Computed values

| Compound | Symmetry | Case | Functional | Donor level (+/0) above E_v [eV] | Donor level (+/0) below E_c [eV] | Acceptor level (0/−) above E_v [eV] | Acceptor level (0/−) below E_c [eV] | Transition level (−/3−) above E_v [eV] | Transition level (−/3−) below E_c [eV] |
|---|---|---|---|---|---|---|---|---|---|
| MgCN2 | R-3m, #166 | N self-interstitial | HSE06 hybrid DFT | 0.21 | 4.87 | 2.49 | 2.59 | 3.85 | 1.23 |